F4 K2 Rh1 (#139) / DFT-r2SCAN (remark: the magnetic order is undecided) / maximum on-site magnetic moment: 0.57 Bohr magnetons / net magnetization: 0.00 T
Br5 Cs4 K1 (#38) / r2SCAN+rVV10 / net magnetic moment μ: 0.0 μ_B/atom
TlBi2 (P63/mmc) / DFT-r2SCAN / net magnetic moment μ: 0.0 μ_B/atom
FeCoAs (P-62m) / DFT-PBE / ρ_calc: 8.50 g cm⁻³ / energy relative to competing phases: 65 meV atom⁻¹ / atomization energy per atom: 4.43 eV atom⁻¹ / total density of states (TDOS) at E_F: 0.63 per eV per atom
O1 Zr8 (#164) / DFT-r2SCAN / formation enthalpy: -0.7 eV atom⁻¹
Bi2 Co1 Sc3 Zr3 (#189) / DFT (LDA) / ρ_calc: 7.77 g cm⁻³ / total density of states (TDOS) at E_F: 1.53 per eV per atom
Na7O2Cl3 (I4/mmm) / DFT-r2SCAN / high-frequency dielectric constant ε_∞ (r2SCAN): 2.57
Ba1 F1 Mo1 O2 (#123) / DFT-PBE / maximum on-site magnetic moment: 1.21 Bohr magnetons / net magnetization: 0.00 T / spin polarization ratio at the Fermi energy (absolute value): 0.0 % / energy change from FM to the most stable non-FM ordering: -81 meV per magnetic atom
B3 Cr2 O8 (#24) / r2SCAN+U / ρ_calc: 4.34 g cm⁻³ / energy relative to competing phases: 193 meV atom⁻¹
Li2SrRu2O7 (I4/mmm) / DFT-r2SCAN / volume: 11 Å3/atom
K1 Ni1 O4 Ru1 (#2) / r2SCAN+U (remark: the magnetic order is undecided) / net magnetic moment μ: 0.1 μ_B/atom
SnReCl6 (R3) / DFT-r2SCAN / net magnetic moment μ: 0.0 μ_B/atom
Ag1 F1 (#216) / DFT-r2SCAN / ρ_calc: 5.51 g cm⁻³ / atomization energy per atom: 2.88 eV atom⁻¹; vs lab value: Ag1 F1 (Fm-3m): density 7.076 g/cm³ (293 K), cohesive energy 136 kcal/mol (six-coordinate structure)
Ga3 Y4 (#123) / DFT-r2SCAN / ρ_calc: 5.29 g cm⁻³ / energy relative to competing phases: 117 meV atom⁻¹ / atomization energy per atom: 4.14 eV atom⁻¹ / total density of states (TDOS) at E_F: 0.51 per eV per atom
Fe1 La2 O5 (#11) / r2SCAN+U / calculated bandgap energy: 0.0 eV
H1 Na1 S1 (#198) / DFT-r2SCAN / ρ_calc: 1.42 g cm⁻³ / atomization energy per atom: 2.86 eV atom⁻¹; vs lab value: H1 Na1 S1 (rhombohedral, R-3m): density 1.79 g/cm³